Simulation summary

Compound & Symmetry & Case & Functional & Remark & Result \\
\hline
hexagonal TaCrGaC (tantalum chromium gallium carbide) & P6₃mc & - & r²SCAN & - & L* 77; CIE a* -2; CIE 1976 b* coordinate 4; C*ab 4 \\
trigonal TiMnPt₂Ga₂ intermetallic & P-3m1 & - & r²SCAN & - & electronic DOS at the Fermi energy 0.40 per eV per atom \\
Sc3Hf2ZrN6 & C2/m & - & r²SCAN & - & intensity reflection coefficient at 450 nm 5 %; intensity reflection coefficient at 550 nm 74 %; intensity reflection coefficient at 633 nm 87 %; intensity reflection coefficient at 650 nm 88 % \\
monoclinic C₄H₉Cl₃Sn & P2₁/m & - & r2SCAN+rVV10 & elastically unstable & C46 3.5 GPa \\
CsCl-type GdRh & - & 155Gd Mössbauer parameters & r²SCAN & - & Gd Mössbauer isomer shift with respect to a source in SmPd₃ 0.04 mm/s; electric quadrupole interaction parameter eQV_zz for gadolinium 0.00 mm/s \\
Rb2Na2SeS & P4mm & - & r2SCAN+rVV10 & - & K/μ 1.99; longitudinal elastic wave velocity (vl) 3.60 km s⁻¹; transverse acoustic velocity 1.97 km s⁻¹; average elastic wave velocity vm 2.20 km s⁻¹; TD 214 K; amorphous limit of the lattice thermal conductivity 0.45 W/(m K) \\
tetragonal La₂Ag₃AuZn₄ intermetallic & P-4m2 & - & r²SCAN & - & volume-normalised absorption cross-section of a small spherical particle in water over 400–700 nm 29 μm²/μm³; volume-normalised absorption cross-section of a small spherical particle in water over 700–1350 nm 4.2 μm²/μm³ \\
FePd3 & Imm2 & - & r²SCAN & - & average volume per atom 14.5 A^3/atom \\
orthorhombic BaPd₂Sn intermetallic & Pmmn & - & r²SCAN & - & C44 8.3 GPa; C55 13.9 GPa; C66 23.0 GPa \\
orthorhombic LiAgZnF₄ (lithium silver zinc fluoride) & Imma & - & r2SCAN + spin-orbit coupling & - & spin-orbit-induced spin splitting in the valence band 0.00 meV; valence-band spin-splitting coefficient α 0.00 eV Å; energy separation of the spin-split conduction bands 0.00 meV; CB spin-splitting coefficient α 0.00 eV Å \\
cubic LiSc₂Ir intermetallic & Fm-3m & - & r²SCAN & - & ε2^inter(0.5 eV) 30; ε2^inter(0.75 eV) 24; ε2^inter(1 eV) 19; ε2^inter(1.25 eV) 15; ε2^inter(1.5 eV) 13; ε2^inter(2 eV) 13 \\
orthorhombic Y₅AlBi₂ intermetallic & Pbam & - & r2SCAN+rVV10 & - & magnitude of CQ(Bi) 66.2 MHz; maximum bismuth nuclear quadrupole resonance (NQR) frequency 11.0 MHz \\
monoclinic Ca₂ScTaO₆ (calcium scandium tantalum oxide) & P2₁/m & - & r²SCAN & - & linear pressure coefficient of Eg -1.1 meV/GPa; theoretical band gap volume deformation potential 0.18 eV; theoretical volume deformation potential of the minimum direct band gap 0.04 eV; hydrostatic bulk modulus 166 GPa \\
tetragonal MgHf₂Co₃ intermetallic & P4/mmm & - & r²SCAN & - & formation enthalpy -0.23 eV/atom \\
cubic LaScIr₄ intermetallic & F-43m & - & r²SCAN & - & average volume per atom 17.9 A^3/atom \\
rhombohedral AgVI₃ (silver vanadium iodide) & R-3 & - & HSE06 & - & theoretical Eg 3.33 eV \\